[PBE] cesium triiodide in Pnma, (001)-oriented surface, 15.1 Å thick film: electron affinity (EA) = 4.10 eV
[PET-OMAD-S (machine-learned potential)] Al2AsSb in R3m (remark: without LO-TO splitting): highest-frequency Γ mode without LO–TO splitting = 350 cm-1
[RPBE] CdMg3 in P63/mmc, (0001)-oriented surface, 7.7 Å thick film: surface energy per unit area = 0.62 J m-2
[HSE06@PBE] GeSnO4 in P21/c, (001)-oriented surface, 7.7 Å thick film: calculated band gap = 2.80 eV
[revPBE] CdMg2O3 in P-3m1, (10-10)-oriented surface, 7.9 Å thick film (remark: doubtful: it includes the strain energy of another functional's geometry): surface energy per unit area = 2.19 J m-2
[PBEsol] NaTlF2 in R-3m, Mn_Na center, 1 of 7 replaced (remark: doubtful: the moment doesn't fit the electron count, so bands are partly filled on this k-mesh): M_tot per cell = 4.758 μ_B, largest single-site spin moment (m_max) = 4.406 μ_B
[PBEsol] Al5P2As3 in I-4m2, (100)-oriented surface, 5.9 Å thick film: calculated band gap = 0.23 eV
[PBEsol] CuCr4FeS8 in F-43m, P substituting for S (next to 3 Cr and 1 Cu), 6.25% P (remark: not the ground state): a = 9.707 Å, mean dopant-site bond length (CN = 4) = 2.290 Å, ΔV_atom/V_atom = -0.278 %
[MACE-MPA-0 (machine-learned potential)] LiBaGaP2 in I-4m2, (100) surface, 6.0 Å film: surface energy per unit area = 0.83 J m-2
[PBE] SrPb in Cmcm, (010) surface, 12.4 Å film: DOS within ~0.2 eV of EF = 0.421 states/eV per atom
[mBJ] HfO2 in P21212, N substituting for O (site 3 of 3), 12.5% N: M_tot per cell = 1 μ_B, largest single-site spin moment (m_max) = 0.597 μ_B
[PBE] FePt2Hg in P4/mmm, (110) surface, 8.1 Å film: average nearest-neighbor distance = 2.665 Å, film thickness (nucleus to nucleus) = 7.174 Å, minimum nearest-neighbour distance = 2.535 Å
[PBE] NaCuCl2 in P3m1, (11-20) surface, 4.1 Å film: IP = 4.45 eV
[PBE] Ni4Pt3 in C2/m, (100)-oriented surface, 10.7 Å thick film: work function = 5.21 eV
[revPBE+D3(BJ)] ilmenite magnesium metastannate, (0001)-oriented surface, 14.1 Å thick film: electron affinity (EA) = 3.28 eV
[LDA] GeSb2Te4 in R3m: calculated band gap = 0.15 eV
[LDA] rocksalt cesium chloride in Fm-3m, (001)-oriented surface, 10.4 Å thick film: IP = 5.91 eV [observed: CsCl (Pm-3m): ionisation energy = 7.71 eV (photoelectric threshold)]
[HSE06@PBE] SnGe2Si21 in Cmm2: calculated band gap = 0.70 eV
[rev-vdW-DF2] hexagonal GeSb4Te7 in P-3m1, P substituting for Te (site 3 of 4), 1 in 21: a = 4.269 Å, unit-cell parameter c = 23.44 Å, mean dopant-site bond length (CN = 6) = 2.818 Å, ΔV_atom/V_atom = -2.032 %
[HSE06@PBE] Zn3SeTe2 in P3m1, (11-20) surface, 8.4 Å film: IP = 5.86 eV
[r²SCAN] ZrPbSe2S in Cm (remark: doubtful: it includes the strain energy of another functional's geometry): enthalpy of mixing ΔH_mix from the R3m end members PbZrS3 and PbZrSe3 = -16.45 meV/atom
[vdW-DF-C09] Al5GaPSb4As in Pm: mh* (harmonic average over directions) = 0.160 m_e
[MACE-MPA-0 (machine-learned potential)] GaAlLa2O6 in R-3: enthalpy of mixing ΔH_mix from the R-3c end members LaGaO3 and LaAlO3 = 3.048 meV/atom
[r2SCAN+rVV10] Sb4SSe2Te3 in Cm, two-dimensional structure, 2 ML (remark: doubtful): IP = 4.50 eV
[r²SCAN] Ca2PI in R-3m, (11-20) surface, 17.2 Å film: average nearest-neighbor distance = 2.930 Å, film thickness (nucleus to nucleus) = 15.17 Å, minimum nearest-neighbour distance = 2.723 Å
[HSE06] InGaAs2 in P3m1, neutral As-on-In antisite, 36-atom cell: largest single-site spin moment (m_max) = 0.000 μ_B
[HSE06] CeTh2O6 in Immm: calculated largest gap near EF = 3.578 eV, calculated HOMO-LUMO gap = 3.578 eV
[r2SCAN+D3(BJ)] CuAl in C2/m: DOS within ~0.2 eV of EF = 0.331 states/eV per atom
[optB88-vdW] PtCoSi4 in R-3m, Fe_Co center, 1 of 4 replaced (remark: doubtful: it includes the strain energy of another functional's geometry): substitutional energy = 0.24 eV
[PBE] Ti3NbC4 in R-3m: enthalpy of formation = -0.84 eV per atom
[PBE] TiZrBa2O6 in Fm-3m, neutral V_Ti center, simulation box of 40 atoms (remark: doubtful: the moment doesn't fit the electron count, so bands are partly filled on this k-mesh): M_tot per cell = 3.335 μ_B, largest single-site spin moment (m_max) = 0.397 μ_B
[PBEsol] trivanadium tetrasulfide in P63/m, (0001)-oriented surface, 6.4 Å thick film: surface energy per unit area = 1.08 J m-2